Simulation summary

Calculations on rhombohedral MgZnSn2O6 (R3) (+1.5% equibiaxial strain in (0001)) with PBEsol yield a strain normal to the (0001) plane of -1.195 %. With PBE, we obtain for rhombohedral BaAu4Bi2 (R-3m) (-2% equibiaxial strain in (0001)) a strain normal to the (0001) plane of 3.025 %. Calculations on rhombohedral Li2BiNbO6 (R3) (-1% equibiaxial strain in (0001)) with PBEsol yield a strain normal to the (0001) plane of 0.690 %. Calculations on Zr3STe5 (P3m1) (-1% biaxial strain in the (0001) plane) with PBE+D3(BJ) yield a strain normal to the (0001) plane of 0.710 %. With r²SCAN, we obtain for rhombohedral Ta5W2C7 (R-3m) (+0.75% equibiaxial strain in (0001)) a strain normal to the (0001) plane of -0.582 %. Calculations on trigonal W3MoSe4Te4 (P3m1) (-1% equibiaxial strain in (0001)) with rev-vdW-DF2 yield a strain normal to the (0001) plane of 0.488 %. With PBEsol, we obtain for hexagonal TaNbN2 (P-6) (-1.5% equibiaxial strain in (0001)) a strain normal to the (0001) plane of 0.834 %. With PBE, we obtain for rhombohedral NiFe (R-3m) (-1.6% equibiaxial strain in (0001)) a strain normal to the (0001) plane of 0.825 %. With PBE, we obtain for Rh2O3 (R-3c) (-0.8% biaxial strain in the (0001) plane) a strain normal to the (0001) plane of 0.986 %. With PBE+D3(BJ), we obtain for trigonal NbWS3Te (P3m1) (-2% equibiaxial strain in (0001)) a strain normal to the (0001) plane of 1.218 %. Calculations on rhombohedral Na2BiSbO6 (R3) (+0.5% equibiaxial strain in (0001)) with r²SCAN yield a strain normal to the (0001) plane of -0.353 %. With PBE, we obtain for rhombohedral Li2Ag4ZnPb (R-3m) (-1.2% equibiaxial strain in (0001)) a strain normal to the (0001) plane of 0.913 %. Calculations on Ga2TeSe (P-6m2) (+2.4% biaxial strain in the (0001) plane) with PBE+D3(BJ) yield a strain normal to the (0001) plane of -1.974 %. Calculations on rhombohedral In2CS (R3m) (-2% equibiaxial strain in (0001)) with PBEsol yield a strain normal to the (0001) plane of 1.067 %. Calculations on hexagonal WMoSe4 (P-6m2) (-2% equibiaxial strain in (0001)) with rev-vdW-DF2 yield a strain normal to the (0001) plane of 0.940 %. Calculations on β-quartz SiO2 (+3% equibiaxial strain in (0001)) with PBEsol yield a strain normal to the (0001) plane of -3.719 %. Calculations on rhombohedral C (R-3m) (-2% equibiaxial strain in (0001)) with rev-vdW-DF2 yield a strain normal to the (0001) plane of -0.544 %. With r2SCAN+D3(BJ), we obtain for In3Ga5Se6S2 (P3m1) (+1% biaxial strain in the (0001) plane) a strain normal to the (0001) plane of -0.488 %. Calculations on Ge3SiO8 (R-3) (-1.2% biaxial strain in the (0001) plane) with PBEsol yield a strain normal to the (0001) plane of 0.702 %. With PBEsol, we obtain for trigonal InGa2As2Sb (P3m1) (+3% equibiaxial strain in (0001)) a strain normal to the (0001) plane of -1.617 %. With PBEsol, we obtain for pyrophanite (MnTiO3) (R-3) (-3% biaxial strain in the (0001) plane) a strain normal to the (0001) plane of 2.789 %. Calculations on rhombohedral Bi (R-3m) (-1% biaxial strain in the (0001) plane) with r²SCAN yield a strain normal to the (0001) plane of 1.602 %. With PBEsol, we obtain for trigonal Cd2Mg6S5Se3 (P3m1) (+3% equibiaxial strain in (0001)) a strain normal to the (0001) plane of -2.774 %. With PBEsol, we obtain for rhombohedral ScInN2 (R-3m) (+1.2% equibiaxial strain in (0001)) a strain normal to the (0001) plane of -0.681 %.